DFT results

r²SCAN run on Sr4ZnFeN4 (space group C2/m) finished: heat of formation = -0.7 eV per atom
r²SCAN run on B41Ba6O13 (space group C2) finished: heat of formation = -1.3 eV per atom